{"formula": "ordered Ag2Cd0.5Hg0.5Br4", "sg": "Amm2", "xc": "HSE06", "ΔH_f [eV/atom]": -0.7}
{"formula": "CoNi3Al4", "sg": "Pmmm", "case": "zinc atom occupying an aluminum lattice site (Zn(Al)) (next to 4 Co and 4 Ni), 1 in 16", "xc": "OFR2", "near-Fermi-level density of states (DOS, window half-width ≈ 0.4 eV) [states/eV per atom]": 0.514}
{"formula": "fergusonite gadolinium orthoniobate", "xc": "HSEsol", "hole eff. mass (directional harmonic avg.) [m_e]": 1.552, "largest atomic spin magnetic moment [Bohr magnetons]": 6.880}
{"formula": "HfTi2N2", "sg": "Immm", "case": "(100) surface, 9.3 Å film", "xc": "r²SCAN", "near-Fermi-level density of states (DOS, window half-width ≈ 0.2 eV) [states/eV per atom]": 0.602}
{"formula": "Cu2CdSnS2Se2", "sg": "C2", "case": "gallium atom occupying a tin lattice site (Ga(Sn)), 1 in 4", "xc": "PBEsol", "energy of substitution [eV]": -0.5}
{"formula": "Sc4SbS3", "sg": "P63/mmc", "case": "Pb substituting for Sb, 1 in 6", "xc": "LDA", "near-Fermi-level density of states (DOS, window half-width ≈ 0.4 eV) [states/eV per atom]": 0.534}
{"formula": "InMnF3(100) slab", "sg": "C2/m", "case": "21.6 Å film", "xc": "PBEsol", "remark": "not the ground state", "electron affinity (EA) [eV]": 3.0}
{"formula": "NbV3Cr2Co2", "sg": "I4mm", "xc": "PBEsol", "ΔH_f [eV/atom]": -0.1}
{"formula": "Zr2Ta3Ir", "sg": "P63/mmc", "xc": "PBEsol", "near-Fermi-level density of states (DOS, window half-width ≈ 0.4 eV) [states/eV per atom]": 0.752, "modulus of rigidity (Hill average) [GPa]": 78.78, "Hill-averaged Young's modulus [GPa]": 207.8, "second-order elastic constant C11 [GPa]": 285.1, "second-order elastic constant C12 [GPa]": 117.1, "second-order elastic constant C13 [GPa]": 154.5}
{"formula": "TiNbAl", "sg": "P63/mmc", "xc": "r²SCAN+rVV10", "remark": "doubtful: it includes the strain energy of another functional's geometry", "ΔH_f [eV/atom]": -0.4}
{"formula": "carbon", "sg": "Fd-3m", "case": "neutral hydrogen interstitial (H(i)), 54-atom cell", "xc": "PBEsol", "remark": "doubtful", "net spin magnetisation per cell [Bohr magnetons]": 0.312, "largest atomic spin magnetic moment [Bohr magnetons]": 0.088}
{"formula": "IrPt3Ni3(10-11) slab", "sg": "R-3", "case": "11.0 Å film", "xc": "r²SCAN", "net spin moment [μ_B/atom]": 0.7}